First-principles data

Q: What does DFT-r2SCAN give for tungsten diffusion by exchange with a vacancy in TiSi2 in Cmcm, #63 (on Ti's site, paired with a vacancy of Ti, axes a < c < b) (remark: not checked against measurements; an upper bound; activation energies built on it missed their lab check)?
A: The migration energy along [100] is 5.49 eV, the upper bound on Em for in-plane migration in (010) is 5.64 eV, the Em (3D), upper bound is 6.97 eV and the highest transition-state energy among the impurity hops, referenced to the ground-state impurity–vacancy complex is 4.70 eV.

Task: estimate the RPBE//r²SCAN+rVV10 result for the reaction O-H* + SnCl2 → O-SnCl* + HCl (first ligand exchange) on hydroxylated rutile SnO2(110) with 4.7 terminal and 4.7 bridging OH groups per nm² (1.29 nm² cell) (remark: not checked against measurements; sensitive to the slab's thickness).
Answer: energy change on going from the separated reactants to the separated products 0.57 eV, reaction energy at the most stable site found, from separated reactants to separated products 0.17 eV, ΔE_rxn from the separated reactants to the adsorbed products, prior to desorption 0.38 eV and E_des of the gaseous product 0.19 eV

Task: estimate the ωB97X-D3(BJ) result for an intermediate of the gas-phase protolysis Nb(OH)3Cl2 + H2O → Nb(OH)4Cl + HCl (singlet, whose only reacting bonds are the old H-O and the new Nb-O).
Answer: relative entropy at 298 K and 1 bar (vs. separated reactants) -149.9 J/(mol K) and Hirshfeld fragment charge (first reactant) -0.10 e

Task: estimate the rev-vdW-DF2//r²SCAN+rVV10 result for the reaction OH(surface) + HCl(g) → Cl(surface) + H2O(g) on SrO-terminated tetragonal SrTiO3(001), hydroxylated and reconstructed, with bridging OH (two Sr each) and lattice OH, and Cl in place of 0.8 OH per nm² (1.21 nm² cell) (remark: not checked against measurements).
Answer: ΔEr averaged over coverage from 0 to this value -1.02 eV

Q: What does DFT-PBEsol give for Ti substitutional for W at the C11b WSi2 (211) twin boundary (one solute atom per 0.85 nm²) (remark: not checked against measurements)?
A: The impurity segregation energy at the most favourable site with respect to a substitutional lattice site in bulk WSi2 (negative = exothermic) is -0.33 eV.

Task: estimate the r²SCAN molecular dynamics result for the recoil ejection of F from the surface of fluorinated bixbyite In2O3(111), 3.4 bridge-bonded F per nm² (kick along the outward normal to the F atom, which has 2 F-In bonds to the surface and is outermost, 1.78 nm² cell at 0 K, one trajectory after a recoil of 5.29 eV) (remark: the fragment may still share charge with the slab where its flight was stopped).
Answer: restoring force on F at 7.51 fs 2.16 eV/Å, restoring force on F at 15.91 fs 2.30 eV/Å, restoring force on F at 24.12 fs 1.90 eV/Å, restoring force on F at 35.95 fs 1.10 eV/Å, restoring force on F at 50 fs 0.49 eV/Å and restoring force on F at 63.13 fs 0.31 eV/Å

Q: What does B3LYP-D4/C-PCM give for the intermediate in the aqueous cleavage of the Si-O bond of SiF-O at a corner of the cube Si8O12, whose other corners bear H (a cluster model of SiO2) by OH⁻ (3 further explicit waters, etchant at 1 mol/L, associative path; at this point: adduct)?
A: The silicon–oxygen separation along the bond to the leaving group is 1.728 Å.

Q: What does ωB97M-V//ωB97X-D3(BJ) give for the gas-phase dissociation TeMe(NiPr2)⁻ (in loosely held pieces) → TeMe⁻ + NiPr2 (remark: not checked against measurements)?
A: The E_diss at 0 K is 0.43 eV.

Task: estimate the LAK on r²SCAN geometries result for an O atom (bonded to 3 Ga at 1.81 to 2.05 Å) in amorphous 1:4:1 indium-gallium-zinc oxide (defect-free, quenched sample 6) (remark: such values missed their lab check; a learned potential made the glass).
Answer: ¹⁷O C_Q 5.18 MHz

Task: estimate the rev-vdW-DF2 result for atomic H adsorbed on Ru(10-15) precovered with 1.2 dmpd per nm² (1.69 nm² cell, dmpd: 2,4-dimethylpentadienyl).
Answer: shortest H–Ru bond length between adsorbate and surface 1.80 Å

Q: What does rev-vdW-DF2 give for the band of the rock of CH3 bonded to Si (mixed with the antisymmetric Si-C stretch of CH3 bonded to Si; the 2nd highest in wavenumber of 3 such; 2 modes per cell) at the reacting site before the step SiMe3* → SiMe2* + Me* (earlier: SiMe3(NMe2) dissociates at its bond to NMe2) on uncovered (111) face of aluminum (1.1 nm² cell) (remark: not checked against measurements)?
A: The infrared intensity I⊥ (per cell, field perpendicular to the surface plane) is 0.2 km/mol.

Task: estimate the r²SCAN+rVV10//rev-vdW-DF2 result for the loss of one H atom from adsorbed CH3N(CH3)CH2CH to the Co/Si-terminated CoSi2(110) surface, leaving CH3N(CH3)CHCH* and H* (remark: the same calculation in rev-vdW-DF2 missed its lab check).
Answer: transition-state energy relative to the adsorbed reactant 0.62 eV

Task: estimate the DFT-r2SCAN result for a Zn atom (bonded to 4 O; 3.08 Å from the defect) at an O vacancy with one H 4.0 Å away (charge +1; as H on metal; the missing O was bonded to 3 Ga; the metals nearest to the vacant site are Ga at 1.7 Å, Ga at 2.1 Å, Ga at 2.4 Å, Ga at 3.0 Å and Ga at 3.4 Å) in Ga-Zn-O in the amorphous phase (Ga:Zn at. ratio 5:1) (remark: not checked against measurements; a learned potential made the glass; includes a lasting rearrangement of the glass; without the cell's charged background, about 0.2 eV higher per unit of positive charge; with the core hole its sign may differ).
Answer: initial-state zinc 1s core-electron binding energy minus its mean value in the film without defects 0.01 eV and initial-state Zn 1s core-level shift (CLS) from the same atom's binding energy in the pristine structure -0.13 eV

Q: What does rev-vdW-DF2 give for the band of the symmetric N-C stretch of CH2 bonded to C and N (mixed with the antisymmetric Hf-N stretch of N bonded to two C and Hf; skeletal bend at N bonded to two C and Hf; the lower in wavenumber of 2 such; one mode per cell) at the reacting site after the step Si-H* + Hf(NEt2)4 → Si-Hf(NEt2)3* + HNEt2 on Si(100)-(2×1), with one H on each dimer atom (1.2 nm² cell) (remark: not checked against measurements; the product may have lower forms)?
A: The infrared intensity I⊥ (per cell, field perpendicular to the surface plane) is 1.3 km/mol.

Q: What does DFT-r2SCAN give for the Si-O complex (substitutional Si and off-center substitutional O on two Ir sites) in Ir in Fm-3m, #225 (108-site supercell, 2.97 Å apart, on lattice sites 2.72 Å apart, sharing 1 host neighbour, O beside 3 Ir) (remark: this method missed its lab check on indium's pairs in Cu and Ag; may include binding to the vacancy beside O; the interaction reaches far, so further shells and periodic images may matter)?
A: The binding energy Eb (positive values indicate an attractive interaction) is 0.246 eV.

Task: estimate the HSE06 ΔSCF result for a Si atom (bonded to 4 O at 1.62 to 1.63 Å; 1.8 Å from the defect's centre; 4.2 Å into the amorphous Si4O5N2 from the interface) at an N vacancy (charge 0; spin moment 1 μB; 3.0 Å into the amorphous Si4O5N2 from the interface) in a stack of Si4O5N2 film on the Si(001) substrate (remark: atoms' shifts narrowly missed their lab check; one small model of the interface; the mean of any spin-split line; atoms move off their sites; the frozen core made Si's shifts 12% too large in test molecules).
Answer: change in the same atom's Si 2p binding energy on introducing the defect 0.16 eV

Task: estimate the DFT-r2SCAN result for an O atom (bonded to 2 Ga and 1 Zn; 3.70 Å from the defect) at an O vacancy with one H 2.7 Å away (charge -1; as H on metal; the missing O was bonded to 1 In and 2 Zn; the metals nearest to the vacant site are Zn at 1.2 Å, Zn at 1.8 Å, In at 2.3 Å, Ga at 2.9 Å and Ga at 2.9 Å) in amorphous InGaZnO4 (remark: such values missed their lab check; a learned potential made the glass; metals trap two of the electrons, and in HSE06 such forms are almost never as stable as charge +1).
Answer: ¹⁷O C_Q 6.21 MHz and quadrupolar asymmetry 0.25

Q: What does ωB97X-D3(BJ) give for gaseous TeMe(OSiMe3)⁺ (doublet, cation of: methyl(trimethylsiloxo)tellurium)?
A: The energy of zero-point vibrations is 4.154 eV.

Q: What does HSE06 on r²SCAN geometries give for an In atom (bonded to 6 O; 2.77 Å from the defect) at interstitial H (charge +1; as a hydroxyl; nearest metals Zn at 2.3 Å, Zn at 2.4 Å, Zn at 2.5 Å, Zn at 2.6 Å and In at 2.8 Å) in amorphous 1:3:6 indium-gallium-zinc oxide (remark: such values missed their lab check, which had only other elements; a learned potential made the glass; includes a lasting rearrangement of the glass)?
A: The ¹¹⁵In nuclear quadrupole coupling constant (C_Q) is 246 MHz.

Task: estimate the HISS result for an O vacancy with added 2 H near the interface of amorphous Al2O3 on ZnO(11-20) (0.5 Å into the amorphous Al2O3 from interface 1) (remark: one site in one model; shallow levels aren't counted; the passivant doesn't stay bonded at the defect).
Answer: preferred charge state in the p-type limit (Fermi level at the ZnO VBM) 4 e and favored charge state under n-type-limit conditions, EF = EC of ZnO 2 e

Q: What does RPBE ΔSCF on r²SCAN+rVV10 geometries give for a Nb atom (bonded to 5 Cl, and to Ni of the surface) of intact adsorbed NbCl5 on clean NiAl(110) slab (coverage 1.08 per nm²) (remark: its lab check passed, but had no case like this; its calibration, in a metal, may not carry over; about the mean of a spin-split line; less sure for a transition metal in a compound)?
A: The BE(Nb 3d5/2) relative to the Fermi edge with single-line experimental calibration is 204.04 eV.

Q: What does optB86b-vdW on r²SCAN geometries give for gallium diffusion by exchange with a vacancy in Al3Ru2 in I4/mmm, #139 (on Al's site, paired with a vacancy of Al) (remark: not checked against measurements)?
A: The solute–vacancy binding enthalpy at 0 K (positive when the pair is bound) is 0.06 eV.

Q: What does PBEsol on rescaled r²SCAN geometries give for a self-supporting film (orientation (110), thickness 1.17 nm) of Nb in Im-3m, #229 (5 atomic layers, with 6.4 H atoms/nm² adsorbed in an ordered layer on the top face)?
A: The electronic density of states D(EF) per atom of the conducting material is 1.17 states/(eV atom).

Q: What does optB88-vdW//rev-vdW-DF2 give for the loss of one H atom from adsorbed CH2OH to the Al/Ru-terminated RuAl(110) surface, leaving HCHO* and H* (remark: the same calculation in rev-vdW-DF2 missed its lab check)?
A: The transition-state energy relative to the adsorbed reactant is 0.68 eV.